HSE06 predicts that MgZnCo4S8 (F-43m) (-1% biaxial strain in the (111) plane) has a V/N of 15.9 Å³/atom.

r2SCAN predicts that In2Ga3AlAs6 (C222) (+3% biaxial strain in (001), no Poisson relaxation) has an average in-plane stress (σxx + σyy)/2 (tensile > 0) of 3.959 GPa.

PBEsol gives Au4InSb3 (Cmmm) (under biaxial strain of -0.75% in the (010) plane) a V/N of 22.2 Å³/atom.

r2SCAN gives Ti8In (I4/mmm) a V/N of 17.7 Å³/atom.

r2SCAN predicts that K3Li2Nb5O15 (P4/mbm) (-1.5% biaxial strain in the (110) plane) has a direction-averaged hole mass mh (harmonic mean) of 2.028 m0, an energy relative to the unstrained structure of 7.155 meV atom⁻¹ and an average in-plane stress (σxx + σyy)/2 (tensile > 0) of -6.114 GPa.

r2SCAN gives MgAu2SiSe4 (I-42m) (remark: without LO-TO splitting) a maximum zone-center phonon frequency (no LO-TO splitting) of 391 1/cm.

r2SCAN gives V (Im-3m) (+1.5% uniaxial strain along [111]) a unit-cell parameter a of 2.985 Å, a crystallographic density Dx of 6.364 g/cm³, an average distance from each atom to its closest neighbor of 2.572 Å, a shortest bond length from V to its first coordination sphere of 2.572 Å, a longest V bond length in the first coordination shell of 2.622 Å and a mean strain normal to the load axis of -0.685 %. In the lab, unstrained V (bcc, Im-3m) shows a = 3.03 Å and a density of 6.11 g/cm³.

BEEF-vdW predicts that NaAc2OsSe6 (Fm-3m) has a formation energy per atom of -0.88 eV per atom.

Stillinger-Weber (force field) predicts that Hg2CdSTe2 (I-4m2) has a V/N of 30.7 Å³/atom.

r2SCAN gives Ag2InSeS2 (Cc) a computed band gap of 0.00 eV.

PBEsol gives Zr2BAs (Cmcm) a V/N of 16.3 Å³/atom.

vdW-DF-C09 gives Cu6NAsBi2 (Fm-3m) a density of states N(E) averaged over approximately EF ± 0.2 eV of 0.795 states/eV per atom.